DFT results

## Sb₂Te₃, 2D slab
hybrid DFT (HSE06) results
IP: 5.32 eV

## SiGe in Cm, (010) surface, 4.0 Å film, hydrogen-capped
DFT-PBE results
IP: 5.04 eV

## 2H-WSSe, 2D slab, 3-layer-thick film
r²SCAN+D3(BJ) results
remark: doubtful
IP: 5.83 eV

## NaInF₄ in R3̄m, (112̄0) surface plane, 5.8 Å thick film
DFT (LDA) results
IP: 9.26 eV